1. Pd5B2 (C2/c): DFT-PBEsol ΔH_f -0.30 eV atom⁻¹ [measured: formation enthalpy = -179.3 kJ/mol, or -0.2655 eV/atom (Mn5C2 type)]
2. Zr2BeAl3 (R-3m): DFT (r2SCAN) ΔH_f -0.52 eV atom⁻¹
3. Dion–Jacobson layered perovskite CsBa2Ta3O10: r²SCAN+rVV10 ΔH_f -3.23 eV atom⁻¹
4. SrLa2Al3O9 (P4/mmm): DFT (r2SCAN) ΔH_f -3.38 eV atom⁻¹
5. BaPtO3 (Pbca): DFT (r2SCAN) ΔH_f -1.74 eV atom⁻¹
6. Ac4FeAl3O12 (R-3m): r²SCAN+U ΔH_f -3.47 eV atom⁻¹
7. CaHf2N3 (Immm): DFT (r2SCAN) ΔH_f -1.81 eV atom⁻¹
8. CuInSeS (I212121): hybrid DFT (HSE06) ΔH_f -0.61 eV atom⁻¹
9. Hf7N8 (Fm-3m): DFT (r2SCAN) ΔH_f -1.89 eV atom⁻¹
10. EuGa3Nb12O35F (P1): DFT (r2SCAN) ΔH_f -2.75 eV atom⁻¹
11. Ga2Nb3O8 (P63mc): DFT (r2SCAN) ΔH_f -2.39 eV atom⁻¹
12. CuMoSBr (P63/m): DFT (r2SCAN) ΔH_f -0.49 eV atom⁻¹